crystal & method & remark & result \\
\hline
film of Hf(0001) on baddeleyite-type HfO$_2$($\bar{1}$11) & r2SCAN+rVV10 & this method failed a lab check: a work of adhesion's change between two substrates & work of separation 2.38 J/m²; work of adhesion (at most twice the metal's surface energy) 2.38 J/m²; contact angle 84.3 degrees \\
ε-GaSe(0001) on cubic ZrO$_2$(111) & r2SCAN+rVV10 & - & work of separation 0.430 J/m²; shortest distance across 3.34 Å; interface dipole -0.622 eV \\
NaF(100) on CaMg$_2$Sb$_2$(0001) & r2SCAN+rVV10 & - & work of separation 0.450 J/m²; shortest distance across 2.03 Å; interface dipole -2.05 eV \\
rhombohedral LaAlO$_3$(11$\bar{2}$0) on InNbO$_4$(110) & r2SCAN+rVV10 & - & work of separation 1.99 J/m²; shortest distance across 1.92 Å; interface dipole 0.275 eV \\
P42/m PdS(001) on I-42m Cu2CdGeTe4(001) & r2SCAN+rVV10 & - & work of separation 1.07 J/m²; shortest distance across 2.19 Å; interface dipole 0.117 eV \\
cubic GaN(100) on ScAlN$_2$(010) [wurtzite (10-10)] & r2SCAN+rVV10 & - & work of separation 3.05 J/m²; shortest distance across 1.78 Å; interface dipole 2.01 eV \\
HfGe$_2$(010) on Cu$_2$ZnGeTe$_4$(001) & r2SCAN+rVV10 & this method failed a lab check: work of separation & work of separation 1.76 J/m² \\
AlGaAs$_2$(100) [zincblende (110)] on Al$_2$TiO$_5$(010) & r2SCAN+rVV10 & - & work of separation 0.600 J/m²; shortest distance across 1.83 Å; interface dipole 0.0117 eV \\
AlAs(110) on rhombohedral BaTiO$_3$(11$\bar{2}$0), lattice match 2 & r2SCAN+rVV10 & - & work of separation 0.981 J/m²; shortest distance across 1.74 Å; interface dipole 0.431 eV \\
AuSn(0001) on hexagonal BN(0001) & r2SCAN+rVV10 & this method failed a lab check: work of separation & work of separation 0.436 J/m² \\
Co$_2$FeAl(100) on SrWO$_4$(001) & r2SCAN+rVV10 & this method failed a lab check: work of separation & work of separation 0.899 J/m² \\
GaS(0001) on CrSBr(001) & r2SCAN+rVV10 & - & work of separation 0.177 J/m²; shortest distance across 3.60 Å; interface dipole -0.00117 eV \\
hexagonal BN(0001) on CaAgAs(10$\bar{1}$0) & r2SCAN+rVV10 & - & work of separation 0.532 J/m²; shortest distance across 2.70 Å; interface dipole -0.789 eV \\
Fm-3m CaS(100) on P4/nmm LaSF(001), fit 2 & r2SCAN+rVV10 & - & work of separation 0.333 J/m²; shortest distance across 3.05 Å; interface dipole -0.447 eV \\
rhombohedral CuAlO$_2$(01$\bar{1}$2) on Ca$_3$WO$_6$(001) & r2SCAN+rVV10 & - & work of separation 1.32 J/m²; shortest distance across 1.85 Å; interface dipole 1.76 eV \\
Ag(111) on Cr$_2$AlC(0001) & r2SCAN+rVV10 & - & work of separation 3.45 J/m²; shortest distance across 2.82 Å; contact potential -0.151 eV \\